Simulation summary

Formula, Symmetry, Case, Theory, Remark, Magnetic moment per atom [μB per atom], measured
Fe4Ni3, "I4/mmm, tetragonal", under uniaxial strain of -1.2% in the [001] direction, r2SCAN, -, 1.88, -
YMn2SnSi, "I4mm, tetragonal", "+2% strain along [110], no Poisson relaxation", PBEsol, -, 0.00, -
K2MnGeF6, "R-3, rhombohedral", -, DD-RSH-CAM, -, 0.50, -
FeSi2, P6/mmm, -, PBEsol, -, 0.78, -
Mn2CoMg, "F-43m, cubic", -, SOGGA, not the ground state, 1.76, -
MnSnPb, Ima2, -, HSE06, -, 1.37, -
RbFeI3, "P63/mmc, hexagonal", up-up-down-down spin configuration, LDA, -, 0.00, -
L12 PtNi3, "Pm-3m, cubic", -, PBEsol, -, 0.59, "saturation moment per atom 0.415 μB (Cu3Au type, 0 K, ordered state)"
MnCr2GeS6, R3, R3 order with 75% unlike pairs, r2SCAN-L, -, 0.99, -
FeRh2Ge, "Fm-3m, cubic", -, r2SCAN, -, 0.94, "FeRh2Ge (L21 type, tetragonally distorted, I4/mmm): saturation moment per atom 0.547 μB (77 K, in 3 kOe field, may be unsaturated)"
Co3Ge2, "R-3m, rhombohedral", -, PBEsol, -, 0.17, -
Ni6Cu2Zn, "Fmmm, orthorhombic", -, r2SCAN+rVV10, -, 0.36, -
C4H14Cl2CoN2O6, "P21/c, monoclinic", -, HSE06, -, 0.10, -
NaCl-type NpP, -, -, HSE06, -, 1.84, -
CoPt7, "Fm-3m, cubic", alternating spin-up and spin-down (001) planes, PBEsol+SOC, doubtful, 0.00, -
Pd4NiCoSn2, "Pmmm, orthorhombic", -, LDA, -, 0.15, -
LiTiZr2O6, "I4/m, tetragonal", fixed LiTiPb2O6 cell, v2-sregTM, -, 0.08, -
W2MnPtNi2, "P4mm, tetragonal", biaxially strained by +0.8% in the (100) plane, r2SCAN, -, 0.00, -
LuFeNO, "P4/mmm, tetragonal", -, PBEsol, -, 0.94, -
TiV2SSe5, "P3m1, trigonal", -, SCAN+rVV10, -, 0.23, -
Ir2CoNiAl4, "P4mm, tetragonal", -, HSE06, -, 0.17, -
Pb2RuBiO6, "Fm-3m, cubic", fixed Ba2RuBiO6 cell, PBEsol, -, 0.29, -
MnPt9Au2, P4/mmm, "+1.5% biaxial strain in the (100) plane, other dimensions held", optB88-vdW, -, 0.38, -
UIr3B2, P6/mmm, +0.5% uniaxial strain along [0001], r2SCAN, -, 0.34, -
CoB2O4, "C2/c, monoclinic", up-up-down-down spin configuration, PBEsol+U, -, 0.00, -
MnI3, "P63/mcm, hexagonal", parallel magnetic moments, LDA, -, 0.97, -
Cr3Co4, "I4/mmm, tetragonal", -, optPBE-vdW, -, 0.98, -
ZrV2O6, "Cm, monoclinic", "two-up, one-down spin sequence", WC, -, 0.08, -
KPrS2, R-3m, +0.8% biaxial strain in the (0001) plane, PBEsol, -, 0.50, -
LaNiO6I, "P312, trigonal", -, LDA+U, -, 0.22, -
FeSn2, "Fddd, orthorhombic", FM, OFR2, -, 0.61, -
MoAu5, "P2/m, monoclinic", biaxially strained by +1.6% in the (001) plane, HSE06, -, 0.00, -